Computed values

With HSE06, we obtain for a nanosheet of PtSSe (two layers, parallel, S over Se) a computed E_g of 1.54 eV.
With PBEsol, we obtain for rutile vanadium dioxide (P42/mnm) a unit-cell edge length a of 4.540 Å, a c-axis lattice parameter of 2.807 Å, a density of 4.762 g/cc, a mean distance to the closest neighbouring atom of 1.907 Å and an average distance d_avg from V to the 6 nearest atoms of 1.911 Å. In experiments on it, a = 4.554, c = 2.85 Å (VO2 (R), rutile) and the density is 4.65 g/cm³ (tetragonal, theoretical density).
With PBEsol, we obtain for MgZnPI (Pm) (1 + 1 superlattice) a CBM effective mass of 0.19 m_e.
Calculations on a nanosheet of gallium selenide (GaSe) (two layers, turned 180°, Se over Ga) with PBE+D3(BJ) yield a bilayer binding energy of 0.293 J m⁻².
With PBE+D2, we obtain for a nanosheet of molybdenum diselenide (MoSe2) (two layers, turned 180°, Se over Se) a computed E_g (direct) of 1.565 eV.
Calculations on CoNiSSe (P3m1) (1 + 1 superlattice) with PBE yield a near-Fermi-level density of states (DOS, window half-width ≈ 0.4 eV) of 0.856 states/eV per atom.
Calculations on a sheet of SnSTe (two layers, parallel, Te over Te) with r2SCAN+D3(BJ) yield a unit-cell edge length a of 3.881 Å, a mean distance to the closest neighbouring atom of 2.729 Å, a thickness between the outermost atoms of 9.580 Å and a vertical separation of the two layer centers of 6.348 Å.
With r2SCAN, we obtain for Sn2GeSiO8 (Cmmm) a hole eff. mass (directional harmonic avg.) of 1.396 m_e.